Crystal; Space group; Case; Theory; Seebeck coefficient at 900 K and a carrier concentration of 1e+18 cm⁻³ [uV/K]; Seebeck coefficient at 900 K and a carrier concentration of 1e+19 cm⁻³ [uV/K]; Seebeck coefficient at 900 K and a carrier concentration of 1e+20 cm⁻³ [uV/K]
In2S3; Cmc21; electrons; r²SCAN + SOC; -426; -235; -85